DFT results

r²SCAN+rVV10 and r²SCAN predicts that RbPb$_2$Br$_5$ [I4/mcm] has a frequency ω of the strongest infrared-active mode of 36 cm⁻¹, a band strength A of the most intense IR absorption of 342 km/mol, a total infrared intensity of 953 km/mol and a highest longitudinal-optic (LO) polar mode frequency of 153 cm⁻¹.
r²SCAN with spin–orbit coupling gives Ga$_2$SeS$_2$ [Imm2] (remark: The undoped crystal's own electrons and holes change the coefficient by 10 μV/K or more up to 10¹⁸ per cm³ at 900 K, and the second set's often at heavier doping and lower temperature too. Those values hang on the gap, and on giving electrons and holes the same relaxation time. r2SCAN usually makes a gap too narrow. HSE06 gives these bands a gap of 1.66 eV) an intrinsic σ/τ along the a axis at 600 K of 0.00016 ×10¹⁸ per Ω m s, an intrinsic σ/τ along the a axis at 900 K of 0.012 ×10¹⁸ per Ω m s, an intrinsic electrical conductivity in the b direction divided by the relaxation time at 600 K of 5.4e-05 ×10¹⁸ per Ω m s, an intrinsic electrical conductivity in the b direction divided by the relaxation time at 900 K of 0.0035 ×10¹⁸ per Ω m s, an undoped electrical conductivity over relaxation time along the c axis at 600 K of 8.2e-05 ×10¹⁸ per Ω m s and an undoped electrical conductivity over relaxation time along the c axis at 900 K of 0.0054 ×10¹⁸ per Ω m s.
DFT (r2SCAN) gives ordered K$_{0.75}$Li$_{0.25}$Si [Pnma] a mean K on-site force constant of 24 N/m, a mean Li on-site force constant of 43 N/m and a mean Si on-site force constant of 128 N/m.
HSE06 with spin–orbit coupling gives p-type carriers in Ag$_2$CdSiTe$_2$Se$_2$ [Fmm2] a thermopower at 900 K for a doping level of 1e+18 cm⁻³ of 614 μV/K, a thermopower at 900 K for a doping level of 1e+19 cm⁻³ of 493 μV/K, a thermopower at 900 K for a doping level of 1e+20 cm⁻³ of 299 μV/K and a thermopower at 900 K for a doping level of 1e+21 cm⁻³ of 116 μV/K.
DFT (r2SCAN) gives TaIrSi [F-43m] a phonon cut-off frequency ν$_{max}$ of 340 cm⁻¹, a zone-center wavenumber ν$_{LO}$ of the highest longitudinal mode of 310 cm⁻¹, a ⟨ω$_{ph}$⟩ of 210 cm⁻¹, a θ$_D$ (from mean phonon frequency) of 402 K, a width of the widest forbidden frequency range between phonon bands of 59 cm⁻¹ and a ZPE of 39.0 meV per atom.
DFT (r2SCAN) gives Y$_2$SiO$_5$ [Pnma] a vibrational Helmholtz free energy at 50 K of 75 meV per atom, a vibrational Helmholtz free energy at 100 K of 73 meV per atom, a vibrational Helmholtz free energy at 200 K of 66 meV per atom, a vibrational Helmholtz free energy at 298 K of 52 meV per atom, a vibrational Helmholtz free energy at 600 K of -27 meV per atom and a vibrational Helmholtz free energy at 1000 K of -185 meV per atom.
DFT (r2SCAN) predicts that trigonal LiNbO$_3$ has a pressure shift rate of the highest-frequency vibrational mode of 3.0 cm-1/GPa, a mode Grüneisen parameter γ(ω$_{max}$) of 0.39, a minimum mode Grüneisen parameter γ$_{min}$ (ω ≥ 50 cm-1) of 0.12 and a volumetric elastic modulus of 116 GPa. Experiment gives LiNbO3 (R3c) a bulk modulus of 112 GPa.
DFT (r2SCAN) gives Al$_2$S$_3$ [I4$_1$/amd] a vibrational Helmholtz free energy at 50 K of 52 meV per atom, a vibrational Helmholtz free energy at 100 K of 50 meV per atom, a vibrational Helmholtz free energy at 200 K of 41 meV per atom, a vibrational Helmholtz free energy at 298 K of 23 meV per atom, a vibrational Helmholtz free energy at 600 K of -73 meV per atom and a vibrational Helmholtz free energy at 1000 K of -257 meV per atom.
r²SCAN+rVV10 and r²SCAN gives KCuTe [P63/mmc] an effective longitudinal optical phonon frequency of 19 meV.
r²SCAN with spin–orbit coupling gives electrons in chalcopyrite BeSiN2 [I-42d] a thermopower at 300 K for a doping level of 1e+18 cm⁻³ of -390 μV/K, a thermopower at 300 K for a doping level of 1e+19 cm⁻³ of -210 μV/K, a thermopower at 300 K for a doping level of 1e+20 cm⁻³ of -97 μV/K and a thermopower at 300 K for a doping level of 1e+21 cm⁻³ of -25 μV/K.
r²SCAN with spin–orbit coupling predicts that Ba$_4$As$_2$S [I-42d] has an intrinsic Seebeck coefficient at 900 K with DOS scattering of -610 μV/K.
r²SCAN+rVV10 and r²SCAN gives SrMg$_2$BiSb [P3m1] a max. longitudinal piezo coefficient e of 0.01 C m⁻², a maximum longitudinal piezoelectric coefficient d$_{33}$* of 0.2 pC/N, a largest shear piezoelectric strain coefficient of 0.3 pC/N, a magnitude of the piezoelectric charge constant under hydrostatic pressure of 0.0 pC/N, a maximum longitudinal piezoelectric voltage coefficient g$_{33}$* of 1.5 mV m/N and a highest thickness coupling coefficient k_t² of 0.0 %.
r²SCAN with spin–orbit coupling gives holes in Ca3V2O8 [C2/m] a thermopower at 300 K for a doping level of 1e+18 cm⁻³ of 689 μV/K, a thermopower at 300 K for a doping level of 1e+19 cm⁻³ of 491 μV/K, a thermopower at 300 K for a doping level of 1e+20 cm⁻³ of 295 μV/K and a thermopower at 300 K for a doping level of 1e+21 cm⁻³ of 122 μV/K.
r²SCAN with spin–orbit coupling gives p-type carriers in Rb$_3$Au$_3$Sb$_2$ [R-3m] (remark: The undoped crystal's own electrons and holes change the coefficient by 10 μV/K or more up to 10¹⁸ per cm³ at 900 K, and the second set's often at heavier doping and lower temperature too. Those values hang on the gap, and on giving electrons and holes the same relaxation time. r2SCAN usually makes a gap too narrow. HSE06 gives these bands a gap of 1.46 eV) a thermopower at 300 K for a doping level of 1e+18 cm⁻³ of 613 μV/K, a thermopower at 300 K for a doping level of 1e+19 cm⁻³ of 415 μV/K, a thermopower at 300 K for a doping level of 1e+20 cm⁻³ of 221 μV/K and a thermopower at 300 K for a doping level of 1e+21 cm⁻³ of 54 μV/K.
DFT (r2SCAN) predicts that LiYP4O12 [C2/c] has an α$_e$ of 2.41, an E$_b$ (electron polaron) of 179 meV, an electron polaron effective mass of 0.87 m_e, an α$_h$ of 12.4 and an effective longitudinal optical phonon frequency of 72 meV.
r²SCAN with spin–orbit coupling predicts that conduction-band electrons in β-V$_2$O$_5$ has a (S²σ/τ)_max at T = 300 K of 9.5 ×10¹⁰ W/(m K² s), a (S²σ/τ)_max at T = 600 K of 23 ×10¹⁰ W/(m K² s) and a (S²σ/τ)_max at T = 900 K of 34 ×10¹⁰ W/(m K² s).